Computed values

compound & space group & theory & remark & ΔE relative to P41 [meV atom⁻¹] \\
\hline
tellurium & P2_1 & RPA@r²SCAN & doubtful: it includes the strain energy of another functional's geometry & 21.50 \\